DFT results

According to LAK, the (010) surface of orthorhombic MgSiN2 [Pna21] (6.5 Å film) has an IP of 5.65 eV.
According to r²SCAN, V_Nb⁰ in Hf₃Nb₂C₅ [#12] (30-atom host supercell) has an average nearest-neighbor outward relaxation at the defect site of 0.103 Å and a largest displacement magnitude among host-lattice atoms of 0.109 Å.
At the GGA-PBEsol level, Zr₃TiC₄ [#221] shows a mean density of states in a window of roughly ±0.4 eV centred on E_F of 0.164 states/eV per atom.
At the LDA level, a sheet of ZrTe2 [P-3m1] (3 layers) shows a workfunction of 5.13 eV.
According to LDA, an atomically thin sheet of tungsten sulfide selenide [#164] (2-layer slab) has an IP of 5.85 eV.
According to LDA, Zr_Hf⁰ in Hf₃ZrNb₄N₈ [#187] (32-atom host supercell) has a mean density of states in a window of roughly ±0.4 eV centred on E_F of 0.366 states/eV per atom.
At the r²SCAN level, LiCuClBr [#156] (remark: doubtful) shows a hole effective mass m_h* harmonically averaged over directions of 1.516 m₀.
According to WC, L12 CuNi₃ has a magnetic moment of 0.38 μ_B/atom.
According to r²SCAN, Ta substituting for W in NbW2CN2 [P-6m2] (under -2.4% of biaxial strain in the (0001) plane (on the ordered crystal's own axes), 1 in 8) (remark: doubtful: it includes the strain energy of another functional's geometry) has a substitutional energy of -1.59 eV.
According to GGA-PBEsol, a (100)-oriented surface of dipotassium trisulfide [#36] (3.6-Å-thick slab) has a computed lowest direct band-gap energy E_dir of 1.954 eV.
At the vdW-DF-C09 level, an atomically thin sheet of YBi₂SbS₆ [#8] (1 monolayer) shows a cleaving energy of 0.44 J/m².
At the HSE06@PBE level, Ga2Al2PN3 [Fmm2] shows a computed bandgap energy of 1.98 eV.